First-principles data

According to RPBE on r2SCAN geometries, vacancy-assisted Cr migration in Zr in P6_3/mmc (replacing zirconium, with a zirconium-site vacancy as its partner) (remark: not checked against measurements) has a migration barrier within the (001) plane of 0.74 eV, an upper limit on the migration energy for diffusion in all three dimensions of 0.75 eV, a highest transition-state energy among the impurity hops, referenced to the ground-state impurity–vacancy complex of 0.74 eV and an E_b(solute–vacancy), with E_b > 0 for attraction of 0.00 eV. At the RPBE level, substitutional Cl–V_Al pair diffusion along the Σ3 (112)[1-10] symmetric tilt grain boundary in CsCl-type IrAl (remark: not checked against measurements) shows an activation energy for migration along [1-10] of 2.24 eV, an activation energy for migration along [11-1] of 3.06 eV, a lowest activation energy for migration along the boundary minus that in the bulk of 0.08 eV and a migration barrier in the easiest direction minus the bulk's, plus the segregation energy of -0.17 eV. According to RPBE on r2SCAN geometries, Ga migration by the interstitial mechanism in NbC in Fm-3m (remark: not checked against measurements; the ideal crystal is unstable in this method) has a barrier to long-range 3D migration of 2.76 eV, a solution energy at the highest saddle point, relative to bulk Ga of 10.08 eV, an energy of the true interstitial relative to the lowest-energy configuration, in which it occupies a host site of 0.59 eV and a migration barrier for purely interstitial diffusion, without occupying a host lattice site of 2.17 eV. At the DFT (PBEsol) level, Pt migration by the vacancy mechanism in theta-TaN in P-6m2 (path: the lowest for long-range travel within one plane, on Ta's site, paired with a vacancy of Ta) (remark: not checked against measurements) shows an activation energy for migration of 3.56 eV, a ΔV_m (> 0 if the migration barrier rises under compression) of 2.7 Å^3, a strain derivative of the migration barrier for biaxial strain in the (001) plane (tensile positive) of -168 meV/%, a lower limit over orientations of the slope of hopping barrier versus tensile strain, uniaxial loading along [100] of -103 meV/% and an upper limit over orientations of the slope of hopping barrier versus tensile strain, uniaxial loading along [100] of 28 meV/%. At the DFT (r2SCAN) level, Be diffusing interstitially in ZrN (zirconium nitride) in Fm-3m (remark: not checked against measurements) shows a barrier to long-range 3D migration of 1.24 eV and a solution energy at the highest saddle point, relative to bulk Be of 6.00 eV. At the DFT (PBEsol) level, diffusion of the interstitial H along the coincidence interface of tetragonal MoSi2(110) with TiN(001) (6:12 surface unit cells, twist angle 1.7°, in-plane strain in TiN of 2.7% and -3.8%) (remark: the same calculation in r2SCAN missed its lab check; an idealized interface) shows an activation energy for migration along [-111] of 0.98 eV, a migration activation energy in-plane, at right angles to [-111] of 0.98 eV, a lowest activation energy for migration along the boundary minus that in the bulk of 0.56 eV and a migration barrier in the easiest direction minus the bulk's, plus the segregation energy of -0.39 eV. According to RPBE, diffusion of the pair of substitutional Sb and a vacancy on Si sites along the (110) twin boundary in MnP-type NiSi (remark: not checked against measurements) has an activation energy for migration along [001] of 2.02 eV, an activation energy for migration along [1-10] of 2.02 eV, a lowest activation energy for migration along the boundary minus that in the bulk of 0.64 eV and a migration barrier in the easiest direction minus the bulk's, plus the segregation energy of -0.16 eV. According to RPBE, substitutional S–V_Al pair diffusion along the Σ3 (111)[1-10] symmetric tilt grain boundary in CsCl-type NiAl (remark: not checked against measurements; the defect's lowest form includes an antisite, and might come apart; a path might leave an antisite behind; may depend on the cell's width; a lower path may exist) has an activation energy for migration along [1-10] of 1.42 eV, an activation energy for migration along [11-2] of 1.42 eV, a lowest activation energy for migration along the boundary minus that in the bulk of -0.51 eV and a migration barrier in the easiest direction minus the bulk's, plus the segregation energy of -1.00 eV.